Computed values

With DFT-PBEsol, we obtain for HfMoZr$_4$N$_6$ (space group Pm) (remark: doubtful: the cell and its end members may not have kept one structure) a HfZr$_2$N$_3$–MoZr$_2$N$_3$ mixing energy (P21/m endmembers as reference) of 1.637 meV/atom.